Relaxed structures from a DFT study of these cases:
- a Si dangling bond (backed by two C and one N) with Sb in place of the Si near the interface of nitrided SiO2 on 4H-SiC(11-20)
- a Si dangling bond (backed by two C and one N) near the interface of nitrided SiO2 on 4H-SiC(11-20)

They can include metastable forms and reference structures, such as a clean host or a free molecule. Learned potentials proposed many of the starting structures, and made any amorphous part.

A periodic cell (C68H3N12O60SbSi106, charge -1, net moment 1 μB), relaxed in r2SCAN:
250
Lattice="10.6618 0 0 0 10.0772 0 0.2082 1.0451 27.3764" pbc="T T T"
Sb 0.774 2.777 0.208
C 2.859 2.064 0.517
Si 2.689 0.144 0.605
Si 8.022 0.405 0.745
Si 9.928 5.459 0.699
Si 6.201 7.82 0.721
C 6.311 9.694 0.706
Si 6.297 2.863 0.785
N 0.86 4.798 0.813
Si 4.594 5.281 0.774
Si 0.929 7.861 0.782
N 7.876 2.158 0.916
N 6.223 4.615 0.898
N 4.626 7.036 0.902
N 9.98 7.202 0.897
N 1.028 9.63 0.855
C 8.931 4.686 2.129
C 3.639 9.65 2.136
Si 0.075 0.238 2.194
Si 5.386 0.271 2.209
C 10.665 2.111 2.17
C 5.36 2.154 2.236
Si 3.588 2.743 2.179
Si 8.906 2.789 2.207
C 3.575 4.641 2.201
Si 1.81 5.288 2.189
Si 7.163 5.293 2.21
C 1.875 7.171 2.223
C 7.2 7.18 2.163
Si 3.648 7.752 2.22
Si 8.968 7.824 2.202
C 8.961 9.709 2.169
Si 2.723 0.216 3.711
Si 8.073 0.26 3.747
C 2.696 2.119 3.705
Si 0.919 2.764 3.706
C 0.937 4.652 3.736
Si 9.824 5.289 3.729
Si 6.296 7.804 3.744
C 0.943 9.69 3.749
C 6.291 9.697 3.736
C 8.052 2.161 3.763
Si 6.268 2.774 3.765
C 6.281 4.666 3.761
Si 4.487 5.276 3.757
C 4.518 7.173 3.77
C 9.832 7.193 3.757
Si 0.964 7.802 3.762
Si 5.391 0.246 5.277
Si 0.061 0.252 5.285
C 0.052 2.142 5.269
C 5.375 2.139 5.284
Si 3.595 2.756 5.267
Si 8.942 2.771 5.29
C 3.602 4.644 5.284
C 8.939 4.659 5.275
Si 1.827 5.276 5.277
Si 7.164 5.291 5.294
C 1.84 7.173 5.294
C 7.175 7.183 5.28
Si 3.616 7.802 5.29
Si 8.949 7.809 5.294
C 3.615 9.689 5.264
C 8.948 9.697 5.281
C 2.712 2.137 6.812
C 8.046 2.143 6.827
Si 0.94 2.763 6.809
Si 6.265 2.768 6.82
C 0.942 4.651 6.819
C 6.273 4.655 6.825
Si 4.495 5.277 6.821
Si 9.83 5.289 6.818
C 4.504 7.176 6.83
C 9.838 7.18 6.826
Si 0.951 7.802 6.825
Si 6.282 7.807 6.816
C 0.948 9.691 6.83
C 6.277 9.694 6.815
Si 2.724 10.321 6.813
Si 8.055 10.323 6.82
Si 5.385 10.326 8.345
C 5.377 2.141 8.352
C 10.712 2.139 8.353
Si 3.603 2.765 8.352
Si 8.936 2.765 8.366
C 3.604 4.652 8.359
C 8.939 4.653 8.356
Si 1.829 5.285 8.356
Si 7.166 5.286 8.354
C 1.84 7.177 8.356
C 7.17 7.179 8.351
Si 3.613 7.805 8.363
Si 8.945 7.805 8.352
C 3.61 9.693 8.356
C 8.944 9.692 8.359
Si 10.719 10.323 8.369
C 2.71 2.139 9.905
C 8.04 2.139 9.906
Si 0.928 2.76 9.895
Si 6.265 2.768 9.882
C 0.939 4.647 9.894
C 6.272 4.656 9.895
Si 4.497 5.287 9.892
Si 9.824 5.276 9.893
C 4.511 7.181 9.903
C 9.839 7.173 9.889
Si 0.957 7.8 9.889
Si 6.287 7.805 9.883
C 0.946 9.689 9.922
C 6.279 9.692 9.881
Si 2.722 10.318 9.901
Si 8.056 10.323 9.895
C 10.703 2.132 11.438
C 5.381 2.152 11.418
Si 3.592 2.769 11.446
C 8.922 4.644 11.443
C 3.619 4.66 11.432
Si 1.834 5.271 11.419
Si 7.149 5.291 11.431
C 1.849 7.177 11.415
C 7.178 7.185 11.415
Si 3.629 7.805 11.438
Si 8.965 7.804 11.42
C 8.941 9.694 11.44
Si 5.398 10.327 11.405
Si 8.92 2.752 11.451
C 3.611 9.7 11.452
Si 10.717 10.312 11.467
Si 9.842 5.287 12.95
C 2.664 2.147 13.034
C 8.018 2.129 13.037
Si 0.89 2.725 13
Si 6.249 2.775 12.971
C 0.929 4.629 12.972
C 6.265 4.664 13.014
Si 4.481 5.291 12.987
C 4.554 7.174 13.011
C 9.889 7.173 12.957
Si 0.995 7.792 12.967
Si 6.32 7.802 12.968
C 6.293 9.696 12.95
Si 2.706 10.339 12.997
Si 8.07 10.301 13.002
C 0.952 9.679 13.078
N 2.013 7.109 14.24
N 10.575 2.008 14.323
N 5.225 2.146 14.256
N 3.49 4.63 14.312
N 7.321 7.143 14.277
N 9.01 9.584 14.349
Si 1.879 5.373 14.402
Si 8.936 7.821 14.428
Si 5.346 10.459 14.361
Si 8.99 2.767 14.528
Si 3.642 2.877 14.455
C 8.997 4.67 14.542
Si 7.242 5.383 14.454
Si 3.59 7.823 14.468
C 3.651 9.688 14.478
Si 10.6 10.332 14.553
H 3.14 10.043 15.383
O 6.345 10.123 15.581
O 0.918 5.157 15.729
O 9.64 7.114 15.747
H 8.413 2.275 15.801
O 6.468 4.934 15.808
Si 9.978 5.502 15.905
O 4.187 7.321 15.901
O 3.147 2.522 15.991
O 0.445 9.9 16.078
O 4.157 4.683 17.13
Si 5.741 5.05 17.223
Si 6.397 10.015 17.157
Si 3.338 3.32 17.402
O 9.542 5.06 17.407
Si 4.639 7.595 17.421
O 5.143 9.116 17.628
O 7.78 9.337 17.583
Si 0.534 9.979 17.705
O 6.418 1.406 17.785
O 5.837 6.563 17.773
O 0.382 1.45 18.12
O 1.905 3.579 18.078
O 6.408 3.999 18.251
O 1.961 9.454 18.269
O 4.222 2.502 18.503
O 3.42 7.34 18.454
O 10.088 9.148 18.569
Si 5.829 2.564 18.713
Si 0.947 2.663 19.005
Si 9.88 5.028 18.982
Si 8.532 9.284 19.003
O 0.438 6.054 19.312
Si 2.75 8.516 19.333
O 10.332 3.546 19.448
O 7.895 8.024 19.789
O 8.627 5.494 19.911
O 8.27 10.589 19.94
O 3.957 9.308 20.057
O 6.305 2.329 20.226
O 1.819 2.144 20.261
O 1.789 7.921 20.497
Si 0.665 6.798 20.737
Si 8.439 6.87 20.767
Si 7.213 1.207 20.961
O 9.905 7.412 21.231
Si 4.571 9.769 21.474
O 6.155 10.146 21.459
Si 2.36 1.83 21.735
O 3.75 1.027 21.836
O 1.045 5.724 21.895
O 7.469 6.637 22.028
O 8.071 1.965 22.112
O 1.181 0.984 22.466
O 4.311 8.572 22.528
O 2.68 3.172 22.59
O 9.716 4.106 22.647
O 7.029 4.223 22.919
Si 8.349 3.278 23.034
Si 0.208 5.155 23.166
Si 6.851 5.797 23.284
O 5.312 6.299 23.541
Si 4.936 7.871 23.843
O 10.196 6.347 23.995
O 6.377 8.541 24.069
Si 1.049 10.853 24.067
Si 2.38 3.398 24.165
O 1.268 4.555 24.221
O 1.932 9.591 24.505
O 10.164 10.746 24.452
O 8.597 2.794 24.564
O 7.697 5.985 24.658
O 1.706 2.068 24.793
O 3.675 3.738 25.05
O 8.884 8.267 25.005
O 7.577 10.531 24.993
Si 9.097 6.67 25.118
O 3.985 8.182 25.123
Si 8.907 1.342 25.201
Si 7.433 8.945 25.197
Si 2.847 9.155 25.77
Si 4.135 3.966 26.59
O 9.504 6.167 26.594
O 6.927 8.411 26.626
O 3.421 10.455 26.608
O 9.171 1.322 26.784
O 5.696 3.485 26.785
O 4.151 5.597 26.826
O 1.853 8.385 26.782
H 5.98 11.092 27.195

A periodic cell (C68H3N12O60SbSi106), relaxed in HSE06:
250
Lattice="10.6618 0 0 0 10.0772 0 0.2082 1.0451 27.3764" pbc="T T T"
Sb 0.77 2.786 0.241
C 2.844 2.065 0.541
Si 2.679 0.14 0.617
Si 9.922 5.455 0.705
Si 6.199 7.815 0.731
C 6.306 9.691 0.722
Si 8.016 0.406 0.753
Si 6.286 2.857 0.805
N 0.852 4.785 0.833
Si 4.593 5.274 0.793
Si 0.93 7.858 0.789
N 7.863 2.154 0.943
N 6.216 4.606 0.922
N 4.63 7.027 0.922
N 9.986 7.193 0.918
N 1.022 9.627 0.875
C 8.927 4.679 2.143
Si 0.072 0.231 2.206
Si 5.382 0.264 2.22
C 10.659 2.104 2.188
Si 3.581 2.737 2.194
Si 8.897 2.781 2.219
C 3.569 4.637 2.219
Si 1.805 5.283 2.2
Si 7.159 5.288 2.223
C 1.875 7.166 2.233
C 7.201 7.174 2.174
Si 3.651 7.743 2.224
Si 8.968 7.816 2.211
C 3.634 9.645 2.15
C 8.957 9.704 2.181
C 5.352 2.148 2.256
Si 2.72 0.215 3.719
C 2.691 2.113 3.72
Si 0.918 2.754 3.716
C 0.93 4.646 3.747
Si 9.819 5.288 3.736
Si 6.294 7.798 3.747
C 6.287 9.691 3.745
Si 8.065 0.255 3.753
C 8.048 2.156 3.779
Si 6.263 2.769 3.778
C 6.276 4.661 3.773
Si 4.485 5.269 3.766
C 4.516 7.168 3.778
C 9.831 7.188 3.764
Si 0.959 7.794 3.766
C 0.941 9.683 3.759
Si 0.059 0.244 5.293
Si 5.39 0.239 5.282
C 0.05 2.137 5.279
C 5.372 2.134 5.296
Si 3.592 2.748 5.274
Si 8.938 2.765 5.302
C 3.598 4.637 5.293
C 8.936 4.654 5.281
Si 1.823 5.271 5.285
Si 7.161 5.285 5.299
C 1.841 7.167 5.295
C 7.175 7.178 5.284
Si 3.618 7.794 5.297
Si 8.949 7.803 5.296
C 3.612 9.684 5.271
C 8.945 9.692 5.288
C 2.711 2.132 6.819
C 8.044 2.138 6.835
Si 0.937 2.757 6.817
Si 6.266 2.761 6.826
C 0.939 4.646 6.823
C 6.271 4.65 6.83
Si 4.493 5.276 6.825
Si 9.829 5.282 6.82
C 4.504 7.172 6.831
C 9.837 7.175 6.826
Si 0.95 7.796 6.824
Si 6.279 7.8 6.817
C 0.946 9.685 6.832
C 6.276 9.688 6.817
Si 2.72 10.316 6.817
Si 8.053 10.322 6.824
C 7.172 7.175 8.346
Si 5.386 10.321 8.349
C 5.377 2.137 8.354
C 10.71 2.133 8.357
Si 3.601 2.758 8.361
Si 8.935 2.759 8.369
C 3.604 4.647 8.359
C 8.937 4.647 8.357
Si 1.829 5.278 8.355
Si 7.163 5.282 8.359
C 1.841 7.172 8.352
Si 3.615 7.798 8.363
Si 8.947 7.798 8.355
C 3.609 9.688 8.358
C 8.944 9.687 8.359
Si 10.719 10.317 8.371
C 2.71 2.134 9.906
C 8.04 2.135 9.906
Si 0.931 2.753 9.896
Si 6.264 2.763 9.885
C 0.938 4.642 9.889
C 6.272 4.652 9.893
Si 4.499 5.281 9.889
Si 9.824 5.275 9.894
C 4.512 7.177 9.898
C 9.842 7.17 9.883
Si 0.957 7.794 9.884
Si 6.288 7.801 9.878
C 0.948 9.684 9.919
C 6.279 9.688 9.876
Si 2.723 10.316 9.903
Si 8.056 10.319 9.895
C 5.38 2.147 11.413
C 10.702 2.128 11.43
Si 3.592 2.764 11.447
C 8.923 4.64 11.437
C 3.619 4.656 11.424
Si 1.834 5.267 11.417
Si 7.152 5.286 11.428
C 1.853 7.174 11.402
C 7.181 7.182 11.404
Si 3.633 7.798 11.439
Si 8.967 7.799 11.414
C 3.613 9.695 11.446
C 8.942 9.691 11.433
Si 5.4 10.324 11.405
Si 8.919 2.746 11.454
Si 10.719 10.308 11.468
Si 9.845 5.284 12.943
C 9.894 7.17 12.94
C 6.297 9.692 12.942
C 2.665 2.144 13.026
C 8.018 2.126 13.028
Si 0.889 2.719 12.995
Si 6.25 2.77 12.965
C 0.93 4.624 12.959
C 6.266 4.661 13.004
Si 4.481 5.289 12.981
C 4.558 7.172 13.002
Si 1 7.789 12.955
Si 6.324 7.797 12.959
Si 2.708 10.337 12.99
Si 8.074 10.299 12.998
C 0.953 9.677 13.067
N 5.221 2.142 14.236
N 2.019 7.105 14.215
N 10.573 2.003 14.305
N 3.49 4.625 14.291
N 7.331 7.138 14.252
N 9.015 9.578 14.332
Si 1.883 5.372 14.387
Si 7.246 5.383 14.447
Si 8.941 7.816 14.413
Si 5.348 10.458 14.356
Si 8.994 2.767 14.518
Si 3.643 2.875 14.452
C 9.001 4.67 14.53
Si 3.591 7.822 14.46
C 3.652 9.688 14.464
Si 10.6 10.33 14.551
H 3.143 10.043 15.369
O 6.34 10.125 15.575
O 0.919 5.162 15.704
O 9.646 7.114 15.723
H 8.419 2.275 15.788
O 6.468 4.944 15.794
Si 9.984 5.508 15.896
O 4.171 7.326 15.893
O 3.153 2.528 15.983
O 0.442 9.91 16.072
O 4.16 4.683 17.106
Si 5.738 5.055 17.21
Si 6.381 10.019 17.156
Si 3.341 3.326 17.398
O 9.555 5.078 17.395
Si 4.627 7.597 17.414
O 5.122 9.121 17.607
O 7.752 9.338 17.595
Si 0.532 9.979 17.705
O 6.403 1.413 17.768
O 5.829 6.569 17.751
O 0.409 1.449 18.117
O 1.91 3.579 18.071
O 6.408 4.005 18.229
O 1.943 9.426 18.269
O 3.417 7.334 18.449
O 4.224 2.515 18.496
O 10.066 9.168 18.552
Si 5.83 2.575 18.701
Si 0.949 2.671 19.002
Si 9.88 5.032 18.974
Si 8.519 9.295 19.007
O 0.442 6.039 19.324
Si 2.742 8.5 19.335
O 10.32 3.543 19.416
O 7.901 8.033 19.797
O 8.625 5.502 19.891
O 8.258 10.597 19.942
O 3.946 9.293 20.058
O 6.309 2.344 20.21
O 1.801 2.176 20.277
O 1.789 7.901 20.5
Si 0.664 6.783 20.747
Si 8.44 6.868 20.761
Si 7.202 1.221 20.957
O 9.905 7.396 21.235
O 6.137 10.168 21.448
Si 4.56 9.776 21.466
Si 2.351 1.841 21.741
O 3.73 1.028 21.818
O 1.038 5.717 21.911
O 7.469 6.629 22.02
O 8.054 1.979 22.112
O 1.175 0.998 22.48
O 4.314 8.592 22.536
O 2.689 3.168 22.61
O 9.701 4.114 22.673
O 7.017 4.23 22.935
Si 8.333 3.282 23.04
Si 0.201 5.154 23.181
Si 6.848 5.806 23.282
O 5.314 6.317 23.543
Si 4.934 7.885 23.843
O 10.205 6.348 24.02
O 6.373 8.548 24.087
Si 1.039 10.863 24.075
Si 2.373 3.397 24.176
O 1.259 4.547 24.233
O 1.914 9.6 24.525
O 10.158 10.755 24.47
O 8.574 2.787 24.568
O 7.697 5.996 24.655
O 1.699 2.071 24.81
O 8.881 8.267 25.032
O 7.573 10.526 25.029
O 3.659 3.738 25.077
Si 9.095 6.671 25.125
O 3.978 8.197 25.125
Si 8.897 1.345 25.21
Si 7.43 8.941 25.212
Si 2.839 9.16 25.773
Si 4.126 3.962 26.607
O 9.498 6.167 26.608
O 6.924 8.41 26.643
O 3.408 10.453 26.629
O 9.163 1.343 26.797
O 5.681 3.477 26.815
O 1.855 8.388 26.796
O 4.144 5.587 26.857
H 5.979 11.085 27.209

A periodic cell (C68H3N12O60SbSi106, charge -2), relaxed in HSE06:
250
Lattice="10.6618 0 0 0 10.0772 0 0.2082 1.0451 27.3764" pbc="T T T"
C 2.875 2.011 0.558
Si 2.65 0.153 0.652
Si 9.948 5.418 0.714
Si 6.2 7.813 0.744
C 6.296 9.683 0.737
Si 8.007 0.404 0.773
Si 6.264 2.84 0.803
N 0.878 4.811 0.807
Si 4.604 5.26 0.793
Si 0.923 7.845 0.806
N 6.225 4.595 0.943
N 4.638 7.02 0.931
N 9.979 7.172 0.925
N 1.014 9.595 0.9
N 7.846 2.136 0.959
C 8.933 4.663 2.147
Si 0.067 0.272 2.215
Si 5.367 0.257 2.229
Si 3.552 2.702 2.176
Si 8.946 2.751 2.21
C 3.569 4.615 2.217
Si 1.8 5.253 2.181
Si 7.17 5.268 2.229
C 1.879 7.144 2.247
C 7.2 7.159 2.185
Si 3.647 7.731 2.23
Si 8.969 7.807 2.208
C 3.631 9.619 2.173
C 8.951 9.684 2.183
C 5.337 2.136 2.274
C 10.605 2.054 2.334
Si 2.711 0.205 3.72
Si 8.071 0.259 3.742
C 2.684 2.1 3.745
Si 0.888 2.72 3.708
Si 9.828 5.269 3.725
Si 6.292 7.788 3.746
C 8.021 2.154 3.792
Si 6.254 2.754 3.78
C 0.933 4.629 3.756
C 6.273 4.65 3.786
Si 4.48 5.248 3.758
C 4.516 7.148 3.791
C 9.832 7.174 3.771
Si 0.963 7.784 3.765
C 0.946 9.659 3.774
C 6.286 9.679 3.757
Si 0.062 0.247 5.282
Si 5.387 0.231 5.279
C 0.052 2.134 5.335
C 5.359 2.123 5.316
Si 3.579 2.733 5.273
Si 8.94 2.749 5.293
C 3.596 4.624 5.302
C 8.936 4.644 5.288
Si 1.818 5.253 5.276
Si 7.162 5.272 5.295
C 1.841 7.151 5.309
C 7.177 7.168 5.294
Si 3.614 7.782 5.295
Si 8.952 7.797 5.287
C 3.612 9.671 5.288
C 8.946 9.685 5.294
C 2.707 2.123 6.843
C 8.04 2.131 6.849
Si 0.932 2.749 6.835
Si 6.263 2.751 6.824
C 0.939 4.639 6.839
C 6.269 4.641 6.841
Si 4.492 5.265 6.818
Si 9.829 5.271 6.812
C 4.505 7.162 6.842
C 9.836 7.167 6.834
Si 0.95 7.789 6.82
Si 6.279 7.791 6.812
C 0.944 9.677 6.845
C 6.277 9.679 6.828
Si 2.716 10.308 6.816
Si 8.054 10.316 6.816
Si 8.948 7.792 8.35
Si 5.385 10.314 8.346
C 5.375 2.13 8.368
C 10.707 2.126 8.389
Si 3.599 2.75 8.361
Si 8.933 2.75 8.367
C 3.604 4.64 8.369
C 8.936 4.641 8.366
Si 1.828 5.272 8.353
Si 7.163 5.274 8.355
C 1.841 7.166 8.364
C 7.172 7.167 8.355
Si 3.615 7.792 8.36
C 3.609 9.681 8.37
C 8.943 9.681 8.368
Si 10.719 10.312 8.37
C 2.708 2.129 9.922
C 8.037 2.13 9.919
Si 0.928 2.748 9.905
Si 6.262 2.757 9.885
C 0.938 4.638 9.901
C 6.271 4.646 9.902
Si 4.497 5.275 9.886
Si 9.824 5.269 9.889
C 4.513 7.172 9.906
C 9.842 7.165 9.891
Si 0.957 7.79 9.884
Si 6.288 7.795 9.875
C 0.947 9.678 9.932
C 6.278 9.683 9.884
Si 2.722 10.311 9.902
Si 8.055 10.314 9.892
C 5.378 2.143 11.423
C 10.7 2.125 11.448
Si 3.59 2.76 11.448
C 8.922 4.636 11.443
C 3.618 4.652 11.432
Si 1.833 5.264 11.417
Si 7.151 5.282 11.426
C 1.853 7.171 11.413
C 7.182 7.178 11.411
Si 3.633 7.795 11.436
Si 8.968 7.796 11.412
C 8.941 9.688 11.441
Si 5.398 10.319 11.402
Si 8.917 2.741 11.454
C 3.612 9.692 11.455
Si 10.718 10.305 11.47
Si 9.844 5.281 12.939
C 9.894 7.168 12.946
C 6.296 9.689 12.945
C 2.661 2.141 13.036
C 8.015 2.123 13.037
Si 0.886 2.718 13
Si 6.247 2.768 12.966
C 0.929 4.622 12.968
C 6.264 4.658 13.011
Si 4.478 5.285 12.981
C 4.559 7.168 13.004
Si 1 7.787 12.958
Si 6.324 7.794 12.956
Si 2.706 10.334 12.992
Si 8.073 10.295 12.998
C 0.952 9.675 13.08
N 5.218 2.142 14.245
N 2.019 7.104 14.227
N 10.57 2.006 14.318
N 3.487 4.624 14.3
N 7.329 7.138 14.258
N 9.014 9.576 14.34
Si 1.879 5.371 14.39
Si 7.244 5.383 14.446
Si 8.941 7.815 14.412
Si 5.346 10.458 14.351
Si 8.99 2.766 14.519
Si 3.639 2.873 14.453
C 8.997 4.669 14.527
Si 3.594 7.819 14.455
C 3.652 9.685 14.469
Si 10.597 10.334 14.557
H 3.144 10.037 15.375
O 6.343 10.133 15.571
O 0.913 5.164 15.709
O 9.641 7.112 15.728
H 8.417 2.284 15.794
O 6.476 4.95 15.804
Si 9.975 5.504 15.889
O 4.192 7.323 15.883
O 3.151 2.528 15.989
O 0.436 9.937 16.09
O 4.16 4.685 17.106
Si 6.389 10.029 17.149
Si 5.738 5.056 17.215
Si 3.338 3.329 17.399
O 9.521 5.062 17.379
Si 4.627 7.601 17.406
O 5.14 9.118 17.6
O 7.775 9.372 17.58
Si 0.533 10.017 17.721
O 6.391 1.423 17.762
O 5.818 6.567 17.765
O 0.397 1.483 18.147
O 1.911 3.598 18.07
O 6.401 4.006 18.238
O 1.96 9.482 18.267
O 3.391 7.356 18.412
O 4.218 2.519 18.498
O 10.073 9.191 18.562
Si 5.823 2.575 18.71
Si 0.956 2.706 19.029
Si 9.863 5.071 18.956
Si 8.52 9.313 19.005
O 0.394 6.134 19.238
Si 2.749 8.528 19.32
O 10.337 3.601 19.426
O 7.863 8.049 19.761
O 8.612 5.534 19.881
O 8.26 10.613 19.939
O 3.987 9.255 20.046
O 6.303 2.338 20.211
O 1.811 2.22 20.294
O 1.768 7.947 20.464
Si 0.619 6.847 20.682
Si 8.41 6.902 20.75
Si 7.203 1.223 20.97
O 9.872 7.48 21.178
O 6.152 10.154 21.439
Si 4.571 9.763 21.466
O 3.742 1.02 21.751
Si 2.389 1.883 21.762
O 0.963 5.737 21.789
O 7.455 6.655 22.009
O 8.05 1.987 22.11
O 1.211 1.042 22.493
O 4.321 8.594 22.539
O 2.799 3.18 22.607
O 9.708 4.095 22.642
O 7.029 4.253 22.897
Si 8.334 3.295 23.046
Si 0.209 5.158 23.109
Si 6.845 5.819 23.285
O 5.312 6.33 23.53
Si 4.929 7.893 23.867
O 1.371 4.614 24.039
O 10.194 6.325 23.972
O 6.372 8.547 24.101
Si 1.088 10.939 24.102
Si 2.505 3.481 24.201
O 1.932 9.653 24.538
O 10.201 10.844 24.477
O 8.556 2.809 24.57
O 7.707 5.999 24.64
O 1.777 2.147 24.79
O 3.922 3.697 24.934
O 8.893 8.26 24.993
O 7.611 10.524 24.953
Si 9.114 6.665 25.116
O 3.961 8.213 25.122
Si 8.906 1.369 25.22
Si 7.451 8.95 25.211
Si 2.83 9.179 25.804
Si 4.041 3.992 26.569
O 9.522 6.174 26.588
O 6.955 8.437 26.646
O 3.406 10.448 26.66
O 9.125 1.304 26.798
O 5.651 3.514 26.823
O 4.198 5.633 26.826
O 1.834 8.389 26.79
Sb 1.272 4.038 27.05
H 5.958 11.086 27.232
